* IGZO (InGaZnO$_{4}$) in P2/m, Ga vacancy, with its cations ordered, net spin 1 μB at charge -2 and 0 μB at charge -3: HISS (remark: one charge is never the lowest (negative U); the same atoms are lower as another defect) mass-weighted displacement ΔQ between the charge states (-2/-3) 3.91 amu^½ Å, largest displacement of an atom between the charge states (-2/-3) 0.20 Å
* hydroxylated monoclinic HfO$_{2}$ (-111) facet with 2.3 terminal OH and 2.3 μ-OH groups per nm², surface O atom (bonded to Hf, and to Ti of the adsorbate; accepting an H bond from O; level with the adsorbate-free surface's top heavy atom) beside the adsorbed product of the step O-H* + Ti(OiPr)4 → O-Ti(OiPr)3* + iPrOH, coverage 0.76 per nm²: r2SCAN ΔSCF on r2SCAN+rVV10 geometries (remark: its lab check passed, but had no case like this; the product may have lower forms) core-level O 1s binding energy (from the vacuum level of the adsorbate-free surface, calibrated to one measured line) 535.06 eV, core-level O 1s binding-energy shift (relative to the substrate's own line) -0.14 eV, initial-state part of the O 1s shift (relative to the substrate's own line) 0.02 eV, final-state (screening) part of the O 1s shift (relative to the substrate's own line) -0.16 eV
* stepped Si(001)-(2×1) with rebonded SB steps, H-terminated except at the reaction site, reaction AsH2C(CH3)3(g) → AsHC(CH3)3* + H* (dissociative adsorption) at two neighbouring rebonded atoms at a step's foot (bare Si and bare Si), 4.73 nm² cell: r2SCAN+rVV10 (remark: this method missed its lab check on barriers; a lower path may exist) activation barrier (from the adsorbed state) 0.07 eV, transition-state energy (relative to the separated reactants) -1.20 eV, reverse barrier 1.73 eV
* CH$_{3}$CH$_{2}$CH on Co/Si-terminated CoSi(100): rev-vdW-DF2 (remark: this method missed its lab check) formation energy (against CH4(g) and H2(g)) 1.80 eV
* bare (111)-oriented copper surface, ordered monolayer of the thiol C6H5F9S (R-SH → RS* + ½ H2, R = 1H,1H,2H,2H-perfluorohexyl): optB88-vdW on rev-vdW-DF2 geometries (remark: this kind of calculation missed its lab check; without the metal adatoms that real thiolates bind) packing density with the lowest energy per molecule (out of 2.6, 3.04 and 3.64) 3.04 molecules/nm²
* diamond-structure Ge (Fd-3m) in which C replaces 1.85% of the atoms (N_C = 8.1×10²⁰ cm⁻³), periodic array of neutral dopants, at the undoped r2SCAN lattice, no spin-orbit coupling, conduction band edge taken at L: LAK on r2SCAN geometries (remark: not checked against measurements) calculated band gap of the undoped host 0.754 eV
* amorphous In-Ga-O with In:Ga = 1:2, O atom (bonded to 2 In and 1 Ga at 1.87 to 2.15 Å), defect-free, quenched sample 2: LAK on r2SCAN geometries (remark: such values missed their lab check; a learned potential made the glass) quadrupole coupling C_Q of ¹⁷O 3.84 MHz
* 4H-silicon carbide, H-O pair ($\mathrm{H_{i}}$–$\mathrm{O_{i}}$), 4H polytype, charge -1, Cs symmetry, local vibrational mode: the 2nd highest of 4: PBEsol at r2SCAN's lattice (remark: the structure may be metastable in r2SCAN) harmonic wavenumber 1407 cm-1
* amorphous In-Ga-O with In:Ga = 2:1, In atom (bonded to 6 O; 2.71 Å from the defect) at interstitial H (charge -1; as a hydroxyl; nearest metals Ga at 2.4 Å, In at 2.7 Å, In at 2.8 Å, In at 2.8 Å and In at 3.2 Å): HSE06 on r2SCAN geometries (remark: such values missed their lab check, which had only other elements; a learned potential made the glass; it may ionize in a larger cell; metals trap two of the electrons, and in HSE06 such forms are almost never as stable as charge +1) quadrupole coupling C_Q of ¹¹⁵In 208 MHz
* Cu$_{2}$O(100) slab with 5.6 bridge-bonded OH per nm² (native Cu oxide model), tricarbonyl(trimethylenemethane)ruthenium adsorbed on a full inhibitor layer of aniline (bound by aniline + OH* → C6H6N* + H2O; 4.2 per nm²), 1.43 nm² cell, gas at 10 Pa: transition-state theory on optB88-vdW//r2SCAN+rVV10 (remark: not checked against measurements; with estimated vibrations) log10 of the equilibrium fractional coverage by the intact molecule, ignoring reactions (250 °C) -8.3
* hydrolysis of the Si–O bond in the SiO$_{2}$ cluster model Si(OSiH$_{3}$)(OH)F-OSiH$_{3}$ by H2O in aqueous solution, 3 further explicit waters, in pure water, associative path: PBE0-D3(BJ)/SMD//B3LYP-D4 (remark: this method missed its lab check) Gibbs energy of the product complex relative to the separated reactants (25 °C) 15.0 kJ/mol
* NiH in Fm-3m: r2SCAN + Boltzmann transport with electron-phonon scattering (remark: this method missed its lab check on Hall coefficients for a constant mean free path) ordinary weak-field Hall coefficient at 295 K (negative if electron-like) -0.135 ×10⁻¹⁰ m³/C, phonon-limited Hall mobility at 295 K 2.8 cm²/(V s)
* electron-attachment-induced cleavage of vapor-phase CF$_{3}$NO into neutral CF$_{3}$N and the atomic oxygen anion, parent molecule: trifluoronitrosomethane: B2GP-PLYP-D3(BJ)//ωB97X-D3(BJ) (remark: not checked against measurements) thermochemical threshold energy at 0 K 3.47 eV
* gas-phase dissociative electron attachment e⁻ + SnMeCl2 → SnMeCl + Cl⁻: PBE0-D3(BJ)//ωB97X-D3(BJ) (remark: not checked against measurements) thermochemical threshold energy at 0 K -0.93 eV
* bare W(110), Co atom (in C6H5CoO; bonded to 6 C, and to 3 W of the surface) of reacted CoCp(CO)2 (split into C6H5CoO (on W) and CO (on W)), coverage 0.88 per nm²: RPBE ΔSCF on r2SCAN+rVV10 geometries (remark: not checked against measurements; other products may be lower; less sure for a transition metal in a compound) core-level Co 2p3/2 binding-energy shift (relative to Co bonded to 7 C in gaseous CoCp(CO)2, after adding the adsorbate-free surface's work function) -2.75 eV
* AsH3⁺ + AlCl3 + 2e⁻ fragmentation channel of gas-phase AlCl3(AsH3) under electron impact: PBE0-D3(BJ)//ωB97X-D3(BJ) (remark: not checked against measurements) thermochemical threshold energy at 0 K 10.41 eV